Sc₄Rh₃Al₁₆ [P4/mmm, #123] / r²SCAN / interband ε2 (3 eV): 15 / interband ε2 (5 eV): 9.6
CaCuGe₃ [I4mm, #107] / r²SCAN / interband ε2 (0.5 eV): 37 / interband ε2 (0.75 eV): 39 / interband ε2 (1 eV): 31 / interband ε2 (1.25 eV): 27 / interband ε2 (1.5 eV): 22 / interband ε2 (2 eV): 20
Fe₆Co₂N [I4/mmm, #139] / r²SCAN / interband ε2 (0.5 eV): 66 / interband ε2 (0.75 eV): 55 / interband ε2 (1 eV): 44 / interband ε2 (1.25 eV): 36 / interband ε2 (1.5 eV): 28 / interband ε2 (2 eV): 22
SrCaAgGa [Amm2] / r²SCAN / interband ε2 (0.5 eV): 45 / interband ε2 (0.75 eV): 39 / interband ε2 (1 eV): 21 / interband ε2 (1.25 eV): 20 / interband ε2 (1.5 eV): 16 / interband ε2 (2 eV): 8.0
FeNi₃Pt₄ [I4/mmm, #139] / r²SCAN / interband ε2 (3 eV): 13 / interband ε2 (5 eV): 5.6
CaPdAs [P6₃/mmc, #194] / r²SCAN / interband ε2 (3 eV): 8.1 / interband ε2 (5 eV): 6.5
Rh₅Cu [P4/mmm, #123] / r²SCAN / interband ε2 (0.5 eV): 201 / interband ε2 (0.75 eV): 106 / interband ε2 (1 eV): 71 / interband ε2 (1.25 eV): 56 / interband ε2 (1.5 eV): 45 / interband ε2 (2 eV): 27
Ir2AgSn4 [R-3m] / r²SCAN / interband ε2 (0.5 eV): 60 / interband ε2 (0.75 eV): 36 / interband ε2 (1 eV): 23 / interband ε2 (1.25 eV): 22 / interband ε2 (1.5 eV): 19 / interband ε2 (2 eV): 12
Nb5Si3 [I4/mcm] / r²SCAN / interband ε2 (3 eV): 18 / interband ε2 (5 eV): 11
Sr₅LaZn₆ [Cmmm, #65] / r²SCAN / interband ε2 (0.5 eV): 94 / interband ε2 (0.75 eV): 51 / interband ε2 (1 eV): 25 / interband ε2 (1.25 eV): 15 / interband ε2 (1.5 eV): 13 / interband ε2 (2 eV): 13
SrMgCu₂Si₂ [P3̄m1, #164] / r²SCAN / interband ε2 (3 eV): 16 / interband ε2 (5 eV): 7.8
CdBi₂ [C2/m, #12] / r2SCAN+rVV10 / interband ε2 (0.5 eV): 138 / interband ε2 (0.75 eV): 84 / interband ε2 (1 eV): 62 / interband ε2 (1.25 eV): 51 / interband ε2 (1.5 eV): 38 / interband ε2 (2 eV): 23
YbGa [Pm-3m] / r²SCAN / interband ε2 (0.5 eV): 22 / interband ε2 (0.75 eV): 81 / interband ε2 (1 eV): 28 / interband ε2 (1.25 eV): 30 / interband ε2 (1.5 eV): 18 / interband ε2 (2 eV): 17
Y₂Pt₂In [Cmmm, #65] / r²SCAN / interband ε2 (0.5 eV): 56 / interband ε2 (0.75 eV): 35 / interband ε2 (1 eV): 28 / interband ε2 (1.25 eV): 24 / interband ε2 (1.5 eV): 19 / interband ε2 (2 eV): 14
Sc₂Ni₂Sn [P4/mbm, #127] / r²SCAN / interband ε2 (3 eV): 14 / interband ε2 (5 eV): 7.4
Ba₆Zn₅Ga [Cmmm, #65] / r²SCAN / interband ε2 (0.5 eV): 50 / interband ε2 (0.75 eV): 33 / interband ε2 (1 eV): 27 / interband ε2 (1.25 eV): 18 / interband ε2 (1.5 eV): 12 / interband ε2 (2 eV): 14